compound & symmetry & case & method & remark & result \\
\hline
bare TiN(100) & - & O atom (in CO; bonded to C) of the adsorbed product of the step CoCp(CO)2 → Co(C5H5)(CO)* + CO*, coverage 0.86 per nm² & RPBE ΔSCF on r2SCAN+rVV10 geometries & not checked against measurements; the product may have lower forms & core-level O 1s binding-energy shift (relative to O bonded to C in gaseous CoCp(CO)2, after adding the adsorbate-free surface's work function) -3.25 eV \\
fluorinated monoclinic HfO2(001), with 7.6 bridging F per nm² & - & O atom (in C6H15O3Si; bonded to C and Si, and to Hf of the surface) of reacted Si(OEt)4 (split into C6H15O3Si (on Hf and O) and C2H5O (on Hf)), coverage 0.95 per nm² & PBEsol ΔSCF on r2SCAN+rVV10 geometries & not checked against measurements; one of several forms of this termination; the surface is metastable, as it has a lower form; other products may be lower & core-level O 1s binding-energy shift (relative to O bonded to C and Si in gaseous Si(OEt)4) 0.98 eV \\
bilayer of a-Al2O3 on top of a-InGaZn4O7 & - & O atom (bonded to 2 Al at 1.73 to 1.78 Å and 1 Zn at 1.91 Å; 2.9 Å from the defect's centre; 0.8 Å into the amorphous Al2O3 from the interface) at an O vacancy with added 2 H (charge +2; 0.1 Å into the amorphous Al2O3 from the interface) in a stack & PBEsol ΔSCF on HSE06 geometries & atoms' shifts narrowly missed their lab check; one small model of the interface; includes a wider rearrangement of the stack; atoms move off their sites & core-level O 1s binding-energy shift (relative to the mean line inside the amorphous Al2O3 without the defect) 0.32 eV; initial-state part of the O 1s shift (relative to the mean line inside the amorphous Al2O3 without the defect) 0.64 eV; final-state (screening) part of the O 1s shift (relative to the mean line inside the amorphous Al2O3 without the defect) -0.32 eV \\
A-La2O3 & - & Si_{La}–Zr_{La} pair, charge +2, atom: O with 1 Si at 1.68 Å, 1 Zr at 2.20 Å and 2 La at 2.54 Å, 1.7 Å from the defect & PBEsol ΔSCF on r2SCAN geometries & such values missed their lab check & core-level O 1s binding-energy shift (relative to the same site in the perfect crystal) 1.48 eV; core-level O 1s binding-energy shift (relative to the mean over O's sites in the perfect crystal) 1.61 eV \\
bilayer of a-HfO2 on top of a-SiO2 & - & O atom (bonded to 1 H at 0.97 Å and 3 Hf at 2.21 to 2.83 Å; bonded to the added H; 1.8 Å into the amorphous HfO2 from the interface) at an O vacancy with added H (charge +3; 0.9 Å into the amorphous HfO2 from the interface) in a stack & PBEsol ΔSCF on HSE06 geometries & atoms' shifts narrowly missed their lab check; one small model of the interface; includes a wider rearrangement of the stack; atoms move off their sites; the passivant doesn't stay bonded at the defect & core-level O 1s binding-energy shift (relative to the same atom without the defect) 2.07 eV; initial-state part of the O 1s shift (relative to the same atom without the defect) 1.30 eV; final-state (screening) part of the O 1s shift (relative to the same atom without the defect) 0.77 eV \\
TiN(001)/m-ZrO2(010)/TiN(001) stack with 5.5 extra O atoms per nm² & - & O atom (bonded to 1 B at 1.35 Å, 1 Zr at 1.97 Å and 1 Ti at 2.13 Å; bonded to the added B; 1.7 Å into the monoclinic ZrO2(010) from the electrode's outer plane) at interstitial B (1.2 Å outside the electrode's outer plane) in a stack & PBEsol ΔSCF on r2SCAN geometries & atoms' shifts narrowly missed their lab check; one small model of the interface; includes a wider rearrangement of the stack; the shift's zero is unsure by a few tenths of an eV & core-level O 1s binding-energy shift (relative to the mean line 3 to 5.5 Å from the metal in the monoclinic ZrO2(010) without the defect) 1.07 eV; initial-state part of the O 1s shift (relative to the mean line 3 to 5.5 Å from the metal in the monoclinic ZrO2(010) without the defect) 0.65 eV; final-state (screening) part of the O 1s shift (relative to the mean line 3 to 5.5 Å from the metal in the monoclinic ZrO2(010) without the defect) 0.42 eV \\
a-In–Ga–Zn–O with cation ratio In:Ga:Zn = 2:3:1 & - & O atom (of a hydroxyl; neighbours Ga at 1.91 Å (which has 5 O), In at 2.37 Å (6 O); H at 0.974 Å; 0.97 Å from the defect) at interstitial H (charge +1; as a hydroxyl; nearest metals Ga at 2.3 Å, Ga at 2.6 Å, In at 2.6 Å, In at 3.0 Å and Ga at 3.0 Å) & HSE06 ΔSCF on r2SCAN geometries & a learned potential made the glass; without the cell's charged background, about 0.2 eV higher per unit of positive charge & core-level O 1s binding-energy shift (relative to its element's mean in the defect-free film) 1.14 eV \\
HfO2/Si(001) interface & - & O atom (bonded to 3 Hf at 2.03 to 2.14 Å; 2.8 Å from the defect's centre; 7.2 Å into the amorphous HfO2 from the interface) at an O vacancy (charge 0; 6.6 Å into the amorphous HfO2 from the interface) in a stack & r2SCAN ΔSCF on HSE06 geometries & atoms' shifts narrowly missed their lab check; one small model of the interface & core-level O 1s binding-energy shift (relative to the mean line inside the amorphous HfO2 without the defect) -0.29 eV \\
hydroxylated (111)-oriented slab of bixbyite In2O3 with 3.4 bridged OH groups per nm² & - & O atom (in HOZn; bonded to H and Zn; accepting an H bond from O) of the adsorbed product of the step O-ZnEt* + H2O → O-Zn(OH)* + C2H6 (earlier: ZnEt2 binds at O-H and loses Et as C2H6), adsorbed at a surface density of 0.56 × 10¹⁴ per cm² & HSE06 ΔSCF on r2SCAN+rVV10 geometries & not checked against measurements; the product may have lower forms & core-level O 1s binding-energy shift (relative to O bonded to 2 H in gaseous H2O) -3.78 eV \\
bare GaAs(110) & - & O atom (bonded to C and Si, and to Ga of the surface; one of 2 alike) of intact adsorbed Si(OEt)4, coverage 0.74 per nm² & PBEsol ΔSCF on r2SCAN+rVV10 geometries & not checked against measurements & core-level O 1s binding-energy shift (relative to O bonded to C and Si in gaseous Si(OEt)4) 0.40 eV \\
pristine (-111) facet of m-ZrO2 & - & O atom (bonded to C, and to Zr of the surface; one of 2 alike) of intact adsorbed CO2, adsorbed at a surface density of 0.75 × 10¹⁴ per cm² & HSE06 ΔSCF on r2SCAN+rVV10 geometries & not checked against measurements & core-level O 1s binding-energy shift (relative to O bonded to C in gaseous CO2) -4.95 eV \\
hydroxyl-terminated α-Al2O3(0001) at a bridging OH coverage of 15.3 nm⁻² & - & O atom (in a molecule with no bond to the surface; bonded to C and Si; one of 4 alike) of intact adsorbed Si(OEt)4, adsorbed at a surface density of 0.73 × 10¹⁴ per cm² & HSE06 ΔSCF on r2SCAN+rVV10 geometries & not checked against measurements & core-level O 1s binding-energy shift (relative to O bonded to C and Si in gaseous Si(OEt)4) -0.54 eV \\
non-crystalline In-Zn oxide of metal composition In:Zn = 1:1 & - & O atom (of a hydroxyl; neighbours In at 2.19 Å (which has 5 O), In at 2.27 Å (6 O), In at 2.29 Å (6 O); H at 0.987 Å; 0.99 Å from the defect) at interstitial H (charge +1; as a hydroxyl; nearest metals In at 2.6 Å, In at 2.7 Å, In at 2.8 Å, Zn at 3.0 Å and In at 3.1 Å) & HSE06 ΔSCF on r2SCAN geometries & a learned potential made the glass; without the cell's charged background, about 0.2 eV higher per unit of positive charge & core-level O 1s binding-energy shift (relative to its element's mean in the defect-free film) 1.54 eV \\
amorphous In-Ga-Zn oxide (In:Ga:Zn = 2:1:3) & - & O atom (neighbours Ga at 1.84 Å (which has 5 O), Zn at 1.88 Å (4 O), Zn at 1.94 Å (4 O); 2.76 Å from the defect) at an O vacancy holding one H (charge +1; as H on metal; the missing O was bonded to 1 In, 1 Ga and 1 Zn; nearest metals Zn at 1.9 Å, In at 2.2 Å, In at 3.0 Å, Zn at 3.1 Å and Zn at 3.1 Å) & LAK ΔSCF on r2SCAN geometries & not checked against measurements; a learned potential made the glass; includes a lasting rearrangement of the glass; without the cell's charged background, about 0.2 eV higher per unit of positive charge & core-level O 1s binding-energy shift (relative to its element's mean in the defect-free film) -0.77 eV \\
orthorhombic Hf0.5Zr0.5O2(100) on amorphous SiO2 & - & O atom (bonded to 2 Hf at 2.07 to 2.32 Å and 2 Zr at 2.10 to 2.28 Å; 2.5 Å from the defect's centre; 5.4 Å into the orthorhombic Hf0.5Zr0.5O2 from the interface) at an O vacancy (charge 0; 4.5 Å into the orthorhombic Hf0.5Zr0.5O2 from the interface) in a stack & HSE06 ΔSCF & atoms' shifts narrowly missed their lab check; one small model of the interface; the alloy is an ordered stand-in & core-level O 1s binding-energy shift (relative to the mean line inside the orthorhombic Hf0.5Zr0.5O2 without the defect) 0.18 eV \\
amorphous Al2O3 on β-Ga2O3(-201) & - & O atom (bonded to 3 Al at 1.76 to 2.08 Å; 4.8 Å from the defect's centre; 3.5 Å into the amorphous Al2O3 from the other interface) at an O vacancy (charge 0; 5.4 Å into the amorphous Al2O3 from the interface) in a stack & PBEsol ΔSCF on HSE06 geometries & atoms' shifts narrowly missed their lab check; one small model of the interface; the glass has partly ordered & core-level O 1s binding-energy shift (relative to the same atom without the defect) -0.07 eV; initial-state part of the O 1s shift (relative to the same atom without the defect) 0.04 eV; final-state (screening) part of the O 1s shift (relative to the same atom without the defect) -0.11 eV \\
amorphous In-Ga-Zn oxide (In:Ga:Zn = 1:4:1) & - & O atom (of those within 4 Å) whose 1s level changes most at an O vacancy holding one H (charge +1) & r2SCAN ΔSCF & not checked against measurements; a learned potential made the glass; without the cell's charged background, about 0.2 eV higher per unit of positive charge; some sites include a lasting rearrangement of the glass & core-level O 1s binding-energy shift (relative to its element's mean in the defect-free film, mean over 24 sites) 0.37 eV; core-level O 1s binding-energy shift (relative to its element's mean in the defect-free film, lowest of 24 sites) -0.53 eV; core-level O 1s binding-energy shift (relative to its element's mean in the defect-free film, highest of 24 sites) 1.03 eV; core-level O 1s binding-energy shift (relative to its element's mean in the defect-free film, mean over the 3 sites where it's bonded to 2 Ga and 1 Zn) -0.12 eV; core-level O 1s binding-energy shift (relative to its element's mean in the defect-free film, mean over the 9 sites where it's bonded to 3 Ga) 0.56 eV \\
non-crystalline Ga-Zn oxide of metal composition Ga:Zn = 5:1 & - & O atom (neighbours Ga at 1.80 Å (which has 3 O), Ga at 1.90 Å (4 O), Ga at 1.92 Å (5 O); 2.82 Å from the defect) at an O vacancy holding one H (charge +1; as H on metal; the missing O was bonded to 3 Ga; nearest metals Ga at 1.7 Å, Ga at 1.8 Å, Ga at 2.6 Å, Ga at 3.3 Å and Ga at 3.4 Å) & HSE06 ΔSCF on r2SCAN geometries & not checked against measurements; a learned potential made the glass; includes a lasting rearrangement of the glass; without the cell's charged background, about 0.2 eV higher per unit of positive charge & core-level O 1s binding-energy shift (relative to its element's mean in the defect-free film) 0.64 eV \\
gaseous diethyl ether (Et2O) & - & O atom (bonded to 2 C), isolated, in vacuum & CCSD(T) with a fixed core hole on r2SCAN+rVV10 geometries & - & core-level O 1s binding-energy shift (relative to O bonded to 2 H in gaseous H2O) -1.71 eV \\
a-In–Ga–Zn–O with cation ratio In:Ga:Zn = 1:3:6 & - & hydroxyl's O at interstitial H (charge +1) & HSE06 ΔSCF on r2SCAN geometries & a learned potential made the glass; without the cell's charged background, about 0.2 eV higher per unit of positive charge; some sites aren't minima in HSE06; some sites include a lasting rearrangement of the glass & core-level O 1s binding-energy shift (relative to its element's mean in the defect-free film, mean over the 6 sites where it's bonded to 1 In and 2 Zn) 1.19 eV; core-level O 1s binding-energy shift (relative to its element's mean in the defect-free film, mean over the 8 sites where it's bonded to 3 Zn) 1.60 eV \\
HfZrO4 & Pc & Al_{Hf}–Ga_{Hf} pair, polar orthorhombic phase, Hf and Zr in alternate (001) planes, charge -2, atom: O with 1 Al at 1.86 Å and 2 Zr at 2.01 to 2.16 Å, 1.9 Å from the defect & PBEsol ΔSCF on r2SCAN geometries & such values missed their lab check & core-level O 1s binding-energy shift (relative to the same site in the perfect crystal) -1.01 eV; core-level O 1s binding-energy shift (relative to the mean over O's sites in the perfect crystal) -0.78 eV \\
amorphous In-Ga-Zn oxide (In:Ga:Zn = 4:1:1) & - & O atom (of a hydroxyl; neighbours Ga at 1.93 Å (which has 5 O), In at 2.25 Å (6 O); H at 0.971 Å; 0.97 Å from the defect) at interstitial H (charge +1; as a hydroxyl; nearest metals Ga at 2.3 Å, Ga at 2.6 Å, In at 2.7 Å, Zn at 3.2 Å and In at 3.2 Å) & HSE06 ΔSCF on r2SCAN geometries & a learned potential made the glass; without the cell's charged background, about 0.2 eV higher per unit of positive charge & core-level O 1s binding-energy shift (relative to its element's mean in the defect-free film) 1.49 eV \\
α-cristobalite SiO2(101) with 4.9 single silanols per nm² & - & O atom (in C4H13N2O3Si; bonded to 2 O) of the adsorbed product of the step O-SiH(NMe2)2* + O3 → O-SiH(NMe2)(NMeCH2-OOOH)* (earlier: SiH(NMe2)3 binds at O-H and loses NMe2 as HNMe2), coverage 0.61 per nm² & PBEsol ΔSCF on r2SCAN+rVV10 geometries & not checked against measurements; the product may have lower forms; less sure, as electrons probably drifted into a level that the hole pulls down & core-level O 1s binding-energy shift (relative to O bonded to 2 O in gaseous O3) -6.76 eV \\
a-In–Ga–Zn–O with cation ratio In:Ga:Zn = 2:1:1 & - & random atom, without defects & LAK ΔSCF on r2SCAN geometries & not checked against measurements; a learned potential made the glass & core-level O 1s binding-energy shift (relative to its element's mean in the defect-free film, mean over the 5 sites where it's bonded to 1 In, 1 Ga and 1 Zn) -0.08 eV; core-level Zn 2p binding-energy shift (relative to its element's mean in the defect-free film, mean over 16 sites) -0.16 eV; core-level Zn 2p binding-energy shift (relative to its element's mean in the defect-free film, lowest of 16 sites) -0.56 eV; core-level Zn 2p binding-energy shift (relative to its element's mean in the defect-free film, highest of 16 sites) 0.45 eV; scatter (1σ) of the core-level Zn 2p binding-energy shift (over 16 sites) 0.29 eV \\